ZrTiAg, (100) thin film, about 9 Å thick, with lithium in place of the outermost silver by GGA-PBEsol -> work function 3.21 eV